DFT results

We ran the Bethe-Salpeter equation for an X-ray absorption spectrum (on r2SCAN's bands) on Cs2LiAlCl6 [Fm-3m, cubic] and found that its Bethe–Salpeter Li 1s photoabsorption cross section at the lowest-energy peak is 18.9 Mb.